Calculated properties

compound & case & functional & remark & r(Co-Cl) at the TS, bond formed [angstrom] & r‡(Co-Cl), shorter of two cleaved bonds [angstrom] & Co–Cl distance at the saddle point, longer of two bonds broken by the reaction [angstrom] & lower limit of the imaginary vibrational frequency at the transition state [cm^-1] \\
\hline
Co(0001) with 1.2 Cl per nm² on its terrace & etch step *CoCl2 + *Cl → CoCl3(g) (the Co is an adatom, and takes Cl from the terrace), 0.84 nm² cell & r2SCAN+rVV10 & the saddle may be that of another motion & 3.35 & 2.34 & 2.36 & 58 \\